Simulation summary

At the DFT-r2SCAN level, BIr6Y2 (space group #225) shows an incompressibility of 239 GPa.
At the r2SCAN+DMFT at 600 K level, CdCr2S3Se (space group #44) (double counting: following, kelvin: 600) shows a magnetic-ion share of the DMFT DOS at the gap edge where that share is smaller (0 if gapless or if a wide band sets the gap) of 56 %.
According to DFT-r2SCAN, GeRb2S3 (space group #12) has a net magnetic moment μ of 0.0 μB/atom.
According to DFT-r2SCAN, Ca2ScRuO6 (space group P21/c) has a modulus of elasticity in shear of 91 GPa and a modulus of elasticity of 231 GPa.
According to DFT-r2SCAN, Al2NP (space group #122) has a ΔHf of -1.0 eV per atom.
According to r2SCAN+rVV10, double perovskite La2LiO6Ru has an incompressibility of 111 GPa.
According to the RPA on formation and cohesion (on r2SCAN's orbitals), Ti3Zn2 (space group #139) has a RPA cohesive energy of 3.36 eV per atom.
According to DFT-r2SCAN, O9V4 (space group #62) has a net magnetic moment μ of 0.2 μB/atom.
According to DFT-r2SCAN, Ge3NdV (space group #194) (remark: 4f moments left out) has a net magnetic moment μ of 0.0 μB/atom.
According to r2SCAN+rVV10, kröhnkite-type Na2Cd(SO4)2·2H2O has a ΔHf of -1.6 eV per atom.
According to HSE06 with independent particles, at long wavelengths, rubidium tetrafluoroaluminate (space group #127) (wavelength: 589) has a HSE06 independent-particle refractive index in the long-wavelength limit of 1.41 and a HSE06 independent-particle birefringence in the long-wavelength limit of 0.007.
At the DFT-r2SCAN level, B6Co21W2 (space group #225) shows a net magnetic moment μ of 0.8 μB/atom.